Within HSE06-D3(BJ)//r2SCAN+rVV10, the etch step (*O)2Si(OH)2 + HF(g) → (*O)SiF(OH)2 + *OH (HF breaking the Si-O back bond, with a neighbouring group of the surface as the proton's relay) on amorphous SiO$_{2}$ with an OH coverage of 4.1 nm⁻² (at a site where one Si atom starts bonded to O at 1.60, O at 1.63, O at 1.64, O at 1.64 Å, 1.45 nm² cell) (remark: r2SCAN+rVV10 missed its lab check on barriers; one patch of a glass that a learned potential made; one site of one small amorphous model; the surface is metastable, as it has a lower form) is found to have a reaction barrier with respect to the adsorbed reactant of 2.32 eV.
Within RPBE//r2SCAN+rVV10, the reaction Ga(CH3)3(g) + H* → Ga(CH3)2* + CH4(g) (exchange with a surface group; the two bonds swap partners) at a surface Ge atom on H-covered Ge(110) (1.36 nm² cell) (remark: not checked against measurements) is found to have an activation energy with respect to the adsorbed reactant of 1.16 eV, a transition state energy with respect to the isolated reactants of 1.39 eV, a reverse barrier from the adsorbed products of 1.97 eV and a maximum uphill energy along the full pathway through desorption, from any state to any later one of 1.39 eV.